{"formula": "SiBrCl* dissociation to SiBr* + Cl* over Si-terminated TiSi(210) (lattice constants b < c < a)", "xc": "harmonic transition-state theory on rev-vdW-DF2", "remark": "this method missed its lab check on barriers", "200 °C forward rate constant, log10(k/s⁻¹)": 11.2, "300 °C forward rate constant, log10(k/s⁻¹)": 11.5, "400 °C forward rate constant, log10(k/s⁻¹)": 11.7, "lg(k_rev/s⁻¹) at 300 °C, site-normalised, unit coverages": 11.5}
{"formula": "elementary step CHCHCHCHC(C)O* + * → CCHCHCHC(C)O* + H* on Ir(211)", "xc": "harmonic transition-state theory on r2SCAN+rVV10//rev-vdW-DF2", "remark": "the same calculation in rev-vdW-DF2 missed its lab check on barriers", "200 °C forward rate constant, log10(k/s⁻¹)": 5.5, "300 °C forward rate constant, log10(k/s⁻¹)": 6.8, "400 °C forward rate constant, log10(k/s⁻¹)": 7.7, "lg(k_rev/s⁻¹) at 300 °C, site-normalised, unit coverages": 5.1}
{"formula": "reaction NH* + O* → OH* + N* on Si-terminated CoSi2(111)", "xc": "harmonic transition-state theory on rev-vdW-DF2", "remark": "this method missed its lab check on barriers", "log10(k_f/s⁻¹) at 200 °C, per site at unit coverages": 8.0, "log10(k_f/s⁻¹) at 300 °C, per site at unit coverages": 8.9, "log10(k_f/s⁻¹) at 400 °C, per site at unit coverages": 9.5}
{"formula": "elementary step CH3O* + * → CH3* + O* on Mo(321)", "xc": "harmonic transition-state theory on RPBE//rev-vdW-DF2", "200 °C forward rate constant, log10(k/s⁻¹)": -0.5, "300 °C forward rate constant, log10(k/s⁻¹)": 1.9, "400 °C forward rate constant, log10(k/s⁻¹)": 3.6, "lg(k_rev/s⁻¹) at 300 °C, site-normalised, unit coverages": -9.5}
{"formula": "conversion of adsorbed CH2CHCHCHO and adsorbed oxygen into adsorbed CH2CHCHCO and adsorbed OH on Ru(0001)", "xc": "harmonic transition-state theory on r2SCAN+rVV10//rev-vdW-DF2", "remark": "the same calculation in rev-vdW-DF2 missed its lab check on barriers", "log10(k_f/s⁻¹) at 200 °C, per site at unit coverages": -1.9, "log10(k_f/s⁻¹) at 300 °C, per site at unit coverages": 0.7, "log10(k_f/s⁻¹) at 400 °C, per site at unit coverages": 2.6, "lg(k_rev/s⁻¹) at 300 °C, site-normalised, unit coverages": 4.2}
{"formula": "the reaction Si2H6* → SiH3SiH2* + H* on Rh(111) precovered with 6.0 Cl per nm²", "case": "1.01 nm² cell", "xc": "harmonic transition-state theory on r2SCAN+rVV10//rev-vdW-DF2", "remark": "the same calculation in rev-vdW-DF2 missed its lab check on clean surfaces' barriers; it may split as it lands; the saddle has no imaginary mode on a rigid slab; the saddle is mainly another motion than the bond's breaking; the slab's lower magnetic state isn't used", "200 °C forward rate constant, log10(k/s⁻¹)": 11.7, "300 °C forward rate constant, log10(k/s⁻¹)": 11.7, "400 °C forward rate constant, log10(k/s⁻¹)": 11.7}
{"formula": "surface reaction OSiO_ads → SiO_ads + O_ads on NiAl(110), Al/Ni termination", "xc": "harmonic transition-state theory on optB88-vdW//rev-vdW-DF2", "remark": "the same calculation in rev-vdW-DF2 missed its lab check on barriers", "200 °C forward rate constant, log10(k/s⁻¹)": 4.6, "300 °C forward rate constant, log10(k/s⁻¹)": 6.0, "400 °C forward rate constant, log10(k/s⁻¹)": 7.1, "lg(k_rev/s⁻¹) at 300 °C, site-normalised, unit coverages": 11.7}
{"formula": "reaction Ni(iPr-amd)2* → Ni(iPr-amd)* + iPr-amd* on Si-terminated NiSi2(111)", "case": "iPr-amd: N,N'-diisopropylacetamidinate", "xc": "harmonic transition-state theory on optB88-vdW//rev-vdW-DF2", "remark": "the same calculation in rev-vdW-DF2 missed its lab check on barriers; the path may rise further; only an estimate, as no saddle converged", "200 °C forward rate constant, log10(k/s⁻¹)": -4.9, "300 °C forward rate constant, log10(k/s⁻¹)": -1.7, "400 °C forward rate constant, log10(k/s⁻¹)": 0.5, "lg(k_rev/s⁻¹) at 300 °C, site-normalised, unit coverages": -16.9, "log10 of the reaction probability per gas-surface collision at 300 °C": 0.0}
{"formula": "MoO(NH)Cl* rearrangement to MoO(HCl)N* over Mo/N-terminated β-Mo2N(001)", "xc": "harmonic transition-state theory on rev-vdW-DF2", "remark": "this method missed its lab check on barriers", "200 °C forward rate constant, log10(k/s⁻¹)": -11.7, "300 °C forward rate constant, log10(k/s⁻¹)": -7.2, "400 °C forward rate constant, log10(k/s⁻¹)": -4.0, "base-10 logarithm of the reverse reaction rate constant in s⁻¹ at 300 °C": 8.9}
{"formula": "reaction SiH3N(CH3)2* → N(CH3)2* + SiH3* on Si-terminated IrSi(011) (axes b < a < c) precovered with 3.8 PF3 per nm²", "case": "surface cell area 1.57 nm²", "xc": "harmonic transition-state theory on optB88-vdW//rev-vdW-DF2", "remark": "the same calculation in rev-vdW-DF2 missed its lab check on clean surfaces' barriers; only an estimate, as no saddle converged; may be too fast, as any rise to the separated fragments isn't counted", "200 °C forward rate constant, log10(k/s⁻¹)": -2.0, "300 °C forward rate constant, log10(k/s⁻¹)": 0.7, "400 °C forward rate constant, log10(k/s⁻¹)": 2.6, "log10 of the reactive uptake coefficient at 300 °C, excluding site blocking by the layer": -11.5}
{"formula": "CH2C(O)CHCC* → CH2CCHCC* + O* on the Sc/Si-terminated ScSi(010) surface (lattice constants c < a < b)", "xc": "harmonic transition-state theory on optB88-vdW//rev-vdW-DF2", "remark": "the same calculation in rev-vdW-DF2 missed its lab check on barriers", "200 °C forward rate constant, log10(k/s⁻¹)": -0.9, "300 °C forward rate constant, log10(k/s⁻¹)": 1.6, "400 °C forward rate constant, log10(k/s⁻¹)": 3.3}
{"formula": "reaction Ti(Cp)* → Ti* + (Cp)* on Si-terminated C54-TiSi2(111)", "xc": "harmonic transition-state theory on r2SCAN+rVV10//rev-vdW-DF2", "remark": "the same calculation in rev-vdW-DF2 missed its lab check on barriers", "200 °C forward rate constant, log10(k/s⁻¹)": -11.6, "300 °C forward rate constant, log10(k/s⁻¹)": -7.4, "400 °C forward rate constant, log10(k/s⁻¹)": -4.3}
{"formula": "I2(a) → 2 I(a) on MoSi2(112) (tetragonal, Si termination)", "xc": "harmonic transition-state theory on optB88-vdW//rev-vdW-DF2", "remark": "the same calculation in rev-vdW-DF2 missed its lab check on barriers; the saddle is mainly another motion than the bond's breaking", "200 °C forward rate constant, log10(k/s⁻¹)": 11.8, "300 °C forward rate constant, log10(k/s⁻¹)": 11.9, "400 °C forward rate constant, log10(k/s⁻¹)": 11.9, "lg(k_rev/s⁻¹) at 300 °C, site-normalised, unit coverages": -5.2, "log10 of the reaction probability per gas-surface collision at 300 °C": 0.0}
{"formula": "surface reaction Al(N(CH3)2)Cl2(ads) → AlCl2(ads) + N(CH3)2(ads) on CoAl(110), Al/Co-terminated", "xc": "harmonic transition-state theory on RPBE//rev-vdW-DF2", "200 °C forward rate constant, log10(k/s⁻¹)": 6.2, "300 °C forward rate constant, log10(k/s⁻¹)": 7.3, "400 °C forward rate constant, log10(k/s⁻¹)": 8.1, "lg(k_rev/s⁻¹) at 300 °C, site-normalised, unit coverages": 9.0, "log10 of the reaction probability per gas-surface collision at 300 °C": -3.2}
{"formula": "CH2CO(ads) → CH2(ads) + CO(ads) on RhSi(011) with Si termination, MnP structure type, axes b < a < c", "xc": "harmonic transition-state theory on RPBE//rev-vdW-DF2", "200 °C forward rate constant, log10(k/s⁻¹)": 6.4, "300 °C forward rate constant, log10(k/s⁻¹)": 7.7, "400 °C forward rate constant, log10(k/s⁻¹)": 8.7, "lg(k_rev/s⁻¹) at 300 °C, site-normalised, unit coverages": 7.7, "log10 of the reaction probability per gas-surface collision at 300 °C": -3.5}
{"formula": "surface reaction SiCl2I* → SiCl2* + I* on the Ni-terminated δ-Ni2Si(100) surface (axes b < a < c)", "xc": "harmonic transition-state theory on rev-vdW-DF2", "remark": "this method missed its lab check on barriers; a bond is so stretched that an adsorbate may be little more than its pieces", "200 °C forward rate constant, log10(k/s⁻¹)": 9.9, "300 °C forward rate constant, log10(k/s⁻¹)": 10.4, "400 °C forward rate constant, log10(k/s⁻¹)": 10.8}